{"compound": "methylated amorphous SiO2 (a model of SiOCH), with 2.8 Si-CH3 and 1.4 OH per nm²", "system": "reaction O-H* + GeCl4 → O-GeCl3* + HCl, 1.45 nm² cell, gas at 10 Pa", "method": "transition-state theory on HSE06-D3(BJ)//r2SCAN+rVV10", "remark": "r2SCAN+rVV10 missed its lab check on sticking probabilities; one patch of a glass that a learned potential made; the slab may have a lower form", "activation energy for reaction out of the adsorbed state from the Arrhenius equation at 250 °C [eV]": 1.04, "log10(k/s⁻¹) from the adsorbed state at 250 °C": 1.3, "decadic logarithm of the reverse reaction rate constant, k in s⁻¹, at 250 °C": 2.6, "log10 of the fraction of impinging molecules that react at 250 °C": -9.8}